Calculated properties

## Sb2SSe2 (R3m)
r2SCAN+D3(BJ) results
directionally averaged hole effective mass (harmonic mean): 0.658 m_e

## PbSbO2I (P21/m), (110) surface, 11.0 Å film
DFT (r2SCAN) results
ionization potential: 6.08 eV